Simulation summary

formula & case & method & remark & result \\
\hline
hydroxylated α-Al$_{2}$O$_{3}$ substrate, (0001) face, bridging OH site density 15.3 nm⁻² & reaction O-H* + VO(OiPr)3 → O-VO(OiPr)2* + iPrOH (first ligand exchange), surface supercell of 1.37 nm² & r2SCAN+rVV10 & this method missed its lab check on barriers & activation energy from the adsorbed state 1.05 eV; apparent barrier referenced to separated reactants -0.47 eV; ΔE‡_rev (adsorbed products) 0.46 eV; overall reaction barrier, maximum energy rise from any state to a subsequent state, including product desorption 1.05 eV \\
amorphous In-Ga-Zn oxide (In:Ga:Zn = 1:1:2) & O atom (neighbours Ga at 1.86 Å (which has 4 O), Zn at 1.94 Å (4 O), Zn at 2.01 Å (4 O), In at 2.32 Å (6 O)), defect-free, quenched sample 7 & LAK ΔSCF on r2SCAN geometries & not checked against measurements; a learned potential made the glass & O 1s chemical shift in binding energy, referenced to the average of all O sites in the defect-free film 0.40 eV \\
tin-doped tetragonal-phase Hf$_{0.5}$Zr$_{0.5}$O$_{2}$ (P42/nmc), doping level 6.25% of cation sites & epitaxial constraint: polar phase (111), biaxial strain -2%, orientation of lowest energy for this phase, 1 SQS, Hf$_{15}$Zr$_{15}$Sn$_{2}$O$_{64}$ & r2SCAN+rVV10 & not checked against measurements; the tetragonal cell is distorted, and is tetragonal only on average & mean electronic dielectric constant 4.77 \\
a-InGaZnO (In:Ga:Zn = 5:1:6) & O atom (bonded to 2 In and 2 Zn; 3.21 Å from the defect) at an O vacancy (charge 0; the missing O was bonded to 3 In and 1 Zn; nearest metals Zn at 1.6 Å, In at 2.1 Å, In at 2.3 Å, In at 2.8 Å and In at 2.9 Å) & r²SCAN & not checked against measurements; a learned potential made the glass; with the core hole its sign may differ & initial-state chemical shift of the O 1s binding energy from its mean in the defect-free film -0.12 eV; O 1s binding energy shift in the initial-state approximation, relative to the same atom without the defect -0.25 eV \\